Calculated properties

The 60 In atoms in amorphous In-Zn-O with In:Zn = 5:1 (pristine structure from quench run 7) was studied in DFT-r2SCAN (remark: not checked against measurements; a learned potential made the glass), where its initial-state ΔBE(In 1s), avg. of the 30 atoms bonded to 5 O vs. avg. of all In equals 0.08 eV and its initial-state ΔBE(In 1s), avg. of the 28 atoms bonded to 6 O vs. avg. of all In equals -0.09 eV.
The 24 In atoms in amorphous multicomponent oxide with In, Ga and Zn cations in a mole ratio of 2:3:1 (pristine structure from quench run 8) was studied in DFT-r2SCAN (remark: not checked against measurements; a learned potential made the glass), where its initial-state ΔBE(In 1s), avg. of the 10 atoms bonded to 5 O vs. avg. of all In equals 0.03 eV and its initial-state ΔBE(In 1s), avg. of the 13 atoms bonded to 6 O vs. avg. of all In equals -0.01 eV.